Simulation summary

1. anti-ThCr2Si2-type La₂BiO₂, Sc_La, 1 out of 10: HSE mean density of states in a window of roughly ±0.4 eV centred on EF 0.146 states/eV per atom
2. LaSeO₃F(001) [P2₁/m], 6.7-Å-thick slab: TASK computed band gap Eg 5.50 eV
3. Ge₂Sb₄S₃Te₅ [Cm], Br_S (site 1 of 3), 1 out of 9: r2SCAN+rVV10 (remark: doubtful) substitution energy 0.28 eV
4. V₃Mo₂Rh [P4/mmm], neutral Vac_Mo, 24-atom supercell, elemental reference states: HSE (remark: doubtful: it includes the strain energy of another functional's geometry) defect formation enthalpy ΔHf 3.54 eV
5. BeHg₆Te₇ [R3]: HSE computed largest spacing between adjacent energy levels near the Fermi level 0.495 eV, computed energy gap between occupied and unoccupied states 0.495 eV
6. Zr₃TiN₄ [Cmmm], neutral V_N (next to 1 Ti and 5 Zr), 32-atom supercell, elemental reference states: PET-OMat-S (machine-learned potential) defect formation enthalpy ΔHf 3.24 eV
7. Cu4In3Sn3Sb2 [Cm]: r²SCAN cell length a 7.849 angstrom, unit-cell parameter b 4.506 angstrom, cell parameter along the c axis 15.12 angstrom, ρ_calc 7.560 g/cm3, average nearest-neighbor distance 2.747 angstrom, average distance between Sb and its 4 nearest neighbours 2.765 angstrom
8. RbTiSe₂(001) [C2/c], 11.0-Å-thick slab: r2SCAN+rVV10 highest spin magnetic moment among all atomic sites 0.871 μB
9. Hg3SeTe2 [Imm2], (010) surface, 13.6 Å film: r²SCAN conduction band minimum below the vacuum level 4.71 eV
10. BaSrSi [Pnma], (100) surface, 4.2 Å film: HSE conduction band minimum below the vacuum level 1.89 eV
11. Pb4S3Te [Pm], Sb substituting for Pb (site 1 of 4), 1 in 16: rVV10 substitution energy 1.09 eV
12. Pt4NiCo5 [Cmmm]: r²SCAN bulk elastic modulus 224 GPa
13. TiCu8 [I4/mmm], (100) surface, 7.7 Å film: r2SCAN+D3(BJ)-ATM mean density of states in a window of roughly ±0.2 eV centred on EF 0.570 states/eV per atom
14. Hf₃Zr₃GaBi₂ [P6̄2m]: GGA-PBEsol mean density of states in a window of roughly ±0.4 eV centred on EF 0.428 states/eV per atom
15. Sc₃MnN [R3̄c]: GGA-PBEsol mean density of states in a window of roughly ±0.4 eV centred on EF 1.133 states/eV per atom, spin polarization near EF -25.69 %, highest spin magnetic moment among all atomic sites 3.200 μB
16. Ti₂W₃N₅ [P6̄m2], neutral V_W (site 1 of 2), 40 atoms per supercell: r²SCAN mean density of states in a window of roughly ±0.4 eV centred on EF 0.351 states/eV per atom
17. ZrNbRh6 [P63/mmc], neutral Nb vacancy, 48-atom cell: r²SCAN mean outward relaxation of the nearest neighbours around the defect -0.025 angstrom, maximum host-atom displacement 0.066 angstrom
18. Au5Cu7 [C2/m], neutral O interstitial, 36-atom cell, Au-rich: BEEF-vdW (remark: doubtful: it includes the strain energy of another functional's geometry) defect formation enthalpy ΔHf 0.31 eV
19. Bi₃SbS₂Te₄ [P1], neutral V_Bi (next to 4 S and 2 Te), 30-atom supercell, elemental reference states: PET-OMat-S+D3(BJ) (machine-learned potential) defect formation enthalpy ΔHf 1.94 eV
20. MgZr(001) [P4/nmm], 9.5-Å-thick slab: r2SCAN+SOC WF 3.38 eV
21. Ti₄SnC₂Se(112̄0) [P6̄m2], 4.8-Å-thick slab: DFT-LDA WF 4.07 eV
22. Ca₃Ga₄Si₂, (110)-cut slab, film thickness ~8 Å, plane indexed on the ordered lattice: GGA-PBEsol WF 4.02 eV
23. BaRhCu₂ [R3m], neutral Rh_Cu (site 2 of 2), 32 atoms per supercell: r²SCAN mean outward relaxation of the nearest neighbours around the defect 0.030 angstrom, maximum host-atom displacement 0.073 angstrom
24. Zr₅Se₅O₃ [Cm]: MACE-MPA-0 (machine-learned potential) bulk elastic modulus 62 GPa